Computed values

low-density amorphous InGaZnO4 (5.53 g/cm³), Ga atom (bonded to 4 O; 2.90 Å from the defect) at an O vacancy (charge 0; the missing O was bonded to 2 In and 1 Ga; nearest metals In at 1.5 Å, In at 2.0 Å, Ga at 2.9 Å, Ga at 3.2 Å and In at 3.2 Å)
functional: LAK on r²SCAN geometries
remark: such values missed their lab check; a learned potential made the glass
⁷¹Ga NMR quadrupolar coupling parameter C_Q: 14.4 MHz

Si, vanadium in an interstitial position, charge +2, spin 3/2, about Td symmetry, nucleus: Si with 4 Si at 2.36 to 2.42 Å and 1 V at 2.76 Å, 2.76 Å from the atom with the most spin, mean of 6 alike
functional: DD-PBE0 on HSE06 geometries
local spin population from Voronoi analysis: 0.071 electrons

Si-Si oxidation in Si(OH)3-SiH3 (Si cluster model) by aqueous H2O2 + HCl, nonconcerted oxidation, 3 additional explicit H₂O, 1 M preformed etchant complex
functional: PBE0-D3(BJ)/SMD//B3LYP-D4
remark: this method missed its lab check
Gibbs energy ΔG of the post-reactive complex relative to the reactants at infinite separation (25 °C): -522.2 kJ mol⁻¹

gas-phase reaction AlCl2(NMe2) → AlHCl2 + MeN=CH2
functional: PBE0-D3(BJ)
magnitude of the imaginary frequency at the transition state: 564 cm-1
RTS(C-H) for bond breaking: 1.774 Å
RTS(Al-N) for bond breaking: 1.929 Å
TS Al-H bond distance (bond being made): 1.694 Å

the reaction CH3CH2CH2CH2* → CH3CH2CH2CH* + H* on Rh(211)
functional: harmonic transition-state theory on RPBE//rev-vdW-DF2
log10 k_fwd (s⁻¹) at 200 °C: 10.6
log10 k_fwd (s⁻¹) at 300 °C: 11.0
log10 k_fwd (s⁻¹) at 400 °C: 11.4
log10 kb (s⁻¹ per site, unit coverages) at 300 °C: 8.5

*SiBr2I2 → *SiBrI2 + *Br on t-WSi2(112) (tetragonal phase, Si-terminated)
functional: harmonic transition-state theory on RPBE//rev-vdW-DF2
remark: an adsorbate has partly split; a pose with a barely broken bond is lower
log10 k_fwd (s⁻¹) at 200 °C: 12.0
log10 k_fwd (s⁻¹) at 300 °C: 12.0
log10 k_fwd (s⁻¹) at 400 °C: 12.1

the gas-phase reaction SiH3(tBu) → SiH2 + isobutane
functional: ωB97M-V//PBE0-D3(BJ)
ΔrH(298 K): 213.4 kJ mol⁻¹
Gibbs energy change on reaction at 298 K and 1 bar: 166 kJ mol⁻¹
Gibbs energy change on reaction at 500 K and 1 bar: 134 kJ mol⁻¹
Gibbs energy change on reaction at 700 K and 1 bar: 104 kJ mol⁻¹

gas-phase reaction Al(hfac)(CH3)2 → Al(hfac)(CH3) + CH3, hfac: hexafluoroacetylacetonate
functional: RPBE//PBE0-D3(BJ)
remark: not checked against measurements
heat of reaction, ΔH, at 298 K: 233.9 kJ mol⁻¹

Ce-substituted Pca2₁ ZrO2, 18.8% of cation sites, stress-free, one Zr26Ce6O64 SQS, homogeneous ferroelectric reversal along the tetragonal-mediated path
functional: r²SCAN+rVV10
saddle-point volume per cation site: 35.26 Å^3
calculated bandgap (at the transition state): 2.4 eV

non-crystalline Ga-Zn oxide of metal composition Ga:Zn = 1:2, O vacancy (charge +1; the missing O was bonded to 1 Ga and 3 Zn; nearest metals Zn at 1.6 Å, Zn at 1.9 Å, Zn at 2.2 Å, Ga at 3.2 Å and Zn at 3.2 Å)
functional: hybrid DFT (HSE06)
remark: not checked against measurements; a learned potential made the glass
energy relative to the average of the two neighboring charge states (positive if this form is never stable): 0.32 eV

electron ionization of gaseous MoO(OH) with neutral loss of MoO to leave OH⁺ and 2 free electrons
functional: ωB97M-V//ωB97X-D3(BJ)
remark: not checked against measurements
0 K thermochemical threshold energy: 17.93 eV

wurtzite InN (space group P63mc), P on In's site
functional: hybrid DFT (HSE06)
remark: a further charge may be stable; this method missed its lab check
most positive stable charge: 2 e
lowest stable net charge: 0.00 e

amorphous Si3N4 with 4.3 NH2 and 4.3 NH per nm², reaction SiH2I2 → SiH2I* + I*, 1.16 nm² cell
functional: r²SCAN+rVV10
remark: not checked against measurements; its edge-sharing tetrahedra may be unusually reactive; one patch of a glass that a learned potential made; the slab has a lower form
reaction energy to the adsorbed products, relative to the separated reactants: -1.03 eV

reaction MoH2Cp2* → MoH2(Cp)* + (Cp)* on Mo(110) precovered with 4.6 H per nm², in-plane cell area 1.75 nm²
functional: optB88-vdW//rev-vdW-DF2
remark: the same calculation in rev-vdW-DF2 missed its lab check on clean surfaces' barriers
activation energy from the adsorbed reactant: 0.23 eV
ETS relative to the gas-phase reactant: -4.07 eV

loss of a C atom from CCC* to the Al-terminated Al3Ta(110) surface, leaving C2* + C*
functional: harmonic transition-state theory on r²SCAN+rVV10//rev-vdW-DF2
remark: the same calculation in rev-vdW-DF2 missed its lab check on barriers; the surface itself rearranges
log10 k_fwd (s⁻¹) at 200 °C: -20.9
log10 k_fwd (s⁻¹) at 300 °C: -14.9
log10 k_fwd (s⁻¹) at 400 °C: -10.7
log10 kb (s⁻¹ per site, unit coverages) at 300 °C: 5.3

the gas-phase ligand exchange Nb(CH3O)5 + SiH2Cl2 → Nb(CH3O)4Cl + SiH2ClOCH3
functional: transition-state theory with Eckart tunneling on PBE0-D3(BJ)//ωB97X-D3(BJ)
remark: not checked against measurements; a lower saddle may exist; overstated, as the saddle lies below the reactants
log10 k_HPL at 100 °C (k in cm³/molecule/s): -14.8
log10 k_HPL at 200 °C (k in cm³/molecule/s): -15.1
log10 k_HPL at 300 °C (k in cm³/molecule/s): -15.3
log10 k_HPL at 400 °C (k in cm³/molecule/s): -15.4